Within DD-r2SCAN + one-dimensional multiphonon theory with HSE06 coupling, a complex of a substitutional fluorine impurity at the carbon site and a carbon vacancy (F_C–V_C) in 4H-carborundum (C h site and C k site, spin polarization 1 μB at q=+2, 0 μB at q=+1, metastable atomic arrangement at q=+2) (remark: it has rearranged away from the named sites; from an extrapolated curve; such values missed their lab check badly, and real capture can be far faster) is found to have a hole-capture cross section of the +1 charge state at 300 K, direct multiphonon process of 2.2e-17 cm².
Within HISS + one-dimensional multiphonon theory with HSE06 coupling, interstitial O in monoclinic ZrO2 (P21/c) (net spin 0 μB at charge +2 and 1 μB at charge +1) (remark: a lower electronic state was found; one charge is never the lowest (negative U); the carrier changes its orbital on the way; the host also self-traps holes; such values missed their lab check badly, and real capture can be far faster) is found to have a hole-capture cross section of the +1 charge state at 300 K, direct multiphonon process of 2.9e-19 cm².